We ran GGA-PBEsol on hexagonal CaIrO$_{3}$ (calcium iridium oxide) [P6$_{3}$22] (under 6 GPa) and found that its average DOS within approximately ±0.2 eV of the Fermi level is 0.516 states/eV per atom. When monoclinic ScAsS$_{2}$ [C2/c] is calculated with AM05, the average DOS within approximately ±0.2 eV of the Fermi level is 0.213 states/eV per atom.